Simulation summary

Compound  Case  Theory  Remark  Result
amorphous In-Zn-O with In:Zn = 2:1  O atom (bonded to 2 In and 2 Zn at 1.96 to 2.23 Å), no defects, quench #4  r2SCAN with semicore states  such values missed their lab check; a learned potential made the glass  NQCC C_Q for ¹⁷O 1.91 MHz
hafnon (HfSiO₄)  Sn-on-Hf substitution, charge -1, spin 1/2, about D2d symmetry, nucleus: O with 1 Si at 1.62 Å and 2 Hf at 2.08 to 2.32 Å, 4.59 Å from the atom with the most spin, mean of 4 alike  hybrid DFT (HSE06)  this charge is never the stable one  l = 1 component of the spin population in the atom's PAW sphere 0.006 electrons
thermal ALD of CoSi2 on Co/Si-terminated CoSi2(110) from Co(tmeda)Cl2, then SiH3Cl  doses: 10 Pa for 2 s then 100 Pa for 10 s, with 5 s purges, tmeda: tetramethylethylenediamine  a mean-field microkinetic model on rev-vdW-DF2 (worse than guessing on published processes)  this model missed its lab check; growth from the precursor alone may be false; the model has no sink for the precursor's carbon, so any that stays limits growth; some by-products' volatility is assumed; self-limited growth, with solid C favoured  net number of Co atoms deposited per unit area per cycle at 200 °C 5.7 atoms/nm²; net number of Si atoms deposited per unit area per cycle at 200 °C 11 atoms/nm²
amorphous In-Ga-Zn oxide (In:Ga:Zn = 1:3:6)  O atom (bonded to 2 Ga and 1 Zn; to 1 In, 2 Ga and 1 Zn without the defect; 1.61 Å from the defect) at interstitial H (charge +1; as a hydroxyl; nearest metals Zn at 2.4 Å, Zn at 2.4 Å, Zn at 2.5 Å, Ga at 2.6 Å and Zn at 2.6 Å)  DFT (r2SCAN)  not checked against measurements; a learned potential made the glass; without the cell's charged background, about 0.2 eV higher per unit of positive charge; with the core hole its sign may differ  initial-state O 1s core-level binding energy shift relative to the O average in the defect-free film 0.30 eV; ΔE_B(O 1s, initial state) with respect to the same site in the defect-free cell 0.32 eV
Si₂H₆* → SiH₃SiH₂* + H*, Ni/Si-terminated NiSi(111), 1.9 Me-amd nm⁻² precoverage  1.54 nm² cell, Me-amd: N,N'-dimethylacetamidinate  rev-vdW-DF2  not checked against measurements; an adsorbed state may be short-lived; the layer rearranges into a higher form than its reference, and a lower one may exist; the search may have missed a lower arrangement of the layer  reaction energy with each species adsorbed separately -1.11 eV
(001) SnF₄ surface  reaction Sn(C2H5)3* + F* + C2H6(g) → Sn(C2H5)4* + HF(g) at a top Sn atom (originally bonded to 6 F), surface unit cell of 1.65 nm²  RPBE//r2SCAN+rVV10  not checked against measurements; a ligand is more a radical than an anion; a state is an ion pair, not a neutral adsorbed molecule; a state may be metastable; its electronic state is in doubt  reaction energy of the ligand's uptake 2.62 eV
amorphous In-Ga-Zn-O (In:Ga:Zn = 2:3:1)  Ga atom (bonded to 4 O; 2.78 Å from the defect) at an O vacancy holding one H (charge +1; as H on metal; the missing O was bonded to 1 In and 2 Ga; nearest metals Ga at 1.6 Å, In at 2.5 Å, Ga at 2.8 Å, Ga at 2.8 Å and In at 3.2 Å)  HSE06 on r2SCAN geometries  such values missed their lab check; a learned potential made the glass; includes a lasting rearrangement of the glass  quadrupole interaction constant C_Q of the ⁷¹Ga nucleus 18.5 MHz
reactant-side complex in the gas-phase protolytic ligand exchange YCl₃ + (CH₃)₂NNH₂ → Y(CH₃N(CH₃)NH)Cl₂ + HCl  calculated as a singlet  r2SCAN-D4//ωB97X-D3(BJ)  not checked against measurements  relative enthalpy at 298 K (vs. separated reactants) -173.7 kJ mol⁻¹